Simulation summary

Crystal; Symmetry; System; Theory; Remark; Result
HfO2; Pca21; Al on Hf's site next to F on O's site; hybrid DFT (HSE06); -; "metastable charge-state transition level (0/1−) referenced to the VBM 5.74 eV; metastable charge-state transition level (0/1−) under the CBM 0.35 eV; metastable charge-state transition level (1−/2−) referenced to the VBM 5.42 eV; metastable charge-state transition level (1−/2−) under the CBM 0.67 eV"
AsPO4; Pnma; (001) surface, ending in 2 O (out of PO2) over As, P (out of PO2) and O; r2SCAN+rVV10; -; "energy of occupied surface states above the valence band maximum 0.48 eV; unoccupied surface-state position below the conduction band edge 0.26 eV; tensile surface stress τ averaged over in-plane directions -1.3 N/m"
BaCaTe4; P4/nbm; nitrogen substituting for tellurium; r2SCAN+rVV10 with HSE06 band edges; -; "charge-state transition level (0/1−) referenced to the VBM 0.03 eV; charge-state transition level (0/1−) under the CBM 0.82 eV"
monoclinic ZrO2; P21/c; Ge on Zr's site next to Ge on Zr's site; hybrid DFT (HSE06); -; "binding energy for Fermi level at the host's own trapped hole's level (energy released on pairing) 0.15 eV; binding energy for E_F = E_v + E_g/2 (energy released on pairing) 0.41 eV; binding energy for n-type limit, E_F = E_c (energy released on pairing) -0.39 eV; binding energy for neutral pair from neutral constituents (energy released on pairing) 0.41 eV"
Pd(SeO3)2(001) slab; P21/c; O-terminated, with Se beneath; DFT (r2SCAN); -; surface energy 0.68 J/m^2
strontium thiocyanate; C2/c; neutral strontium-site vacancy, in the strontium-rich limit; DFT (r2SCAN); -; "unrelaxed defect formation energy 9.49 eV; change in total magnetization 2 μ_B"
AgZn2InTe4; I-42m; (110) surface, ending in Zn2Te2 over AgInTe2, from the bulk band edges; r2SCAN+rVV10; -; EA 4.27 eV
zinc-blende GaAs; F-43m; Ce on Ga's site, in the growth that favours it most; r2SCAN with HSE06 band edges; -; "charge-state +1 formation energy (E_F at the VB maximum) 2.73 eV; charge-state 0 formation energy (E_F at the VB maximum) 2.99 eV; charge-state -1 formation energy (E_F at the VB maximum) 4.89 eV"
LaInPO(01-12) slab; R-3m; In-terminated, with P beneath; DFT (r2SCAN); -; "energy of occupied surface states above the valence band maximum 0.20 eV; unoccupied surface-state position below the conduction band edge 0.45 eV; tensile surface stress τ averaged over in-plane directions 1.3 N/m"
Ga2SbAs; I-42d; As on Sb's site, in the growth that favours it most; r2SCAN+rVV10 with HSE06 band edges; -; charge-state 0 formation energy (E_F at the VB maximum) 0.03 eV
RbH2I3O9; P1; Cl on O's site, site 1a at 0.0 0.58 0.06, in equilibrium with the phases into which the crystal would decompose; r2SCAN with HSE06 band edges; -; "charge-state +1 formation energy (E_F at the VB maximum) 0.13 eV; charge-state 0 formation energy (E_F at the VB maximum) 2.68 eV; charge-state -1 formation energy (E_F at the VB maximum) 5.40 eV"
Zn0.933Pd0.067S; F-43m; random-alloy phase; hybrid DFT (HSE06); -; calculated bandgap energy 1.08 eV
half-Heusler YNiBi(110) slab; F-43m; YNiBi-terminated, with YNiBi beneath, from the bulk band edges; DFT (r2SCAN); -; EA 3.30 eV
Bi3InS6(110) slab; Cmc21; S-terminated, with Bi beneath; r2SCAN+rVV10; -; "energy of occupied surface states above the valence band maximum 0.15 eV; tensile surface stress τ averaged over in-plane directions 0.1 N/m"
HgBeTe2; I-42d; vanadium substituting for mercury; r2SCAN+rVV10 with HSE06 band edges; further charges may be stable; "ZPL energy for electron capture by the +1 charge state 1.35 eV; Franck-Condon shift d_FC for capture of an electron by a center of charge +1 0.27 eV; average vibrational quantum for electron capture by a centre of charge +1 24 meV; lower limit on the Huang–Rhys factor for electron capture by a center of charge +1 11.5; classical electron capture barrier for charge state +1 1.06 eV; luminescence band maximum for radiative capture of an electron by the defect with charge +1 1.08 eV"
Na2UO2(BO3); Cmcm; (001) surface, ending in half a plane of Na over O; r2SCAN+U; -; on-site magnetic moment μ of the outermost U atoms 0.76 μ_B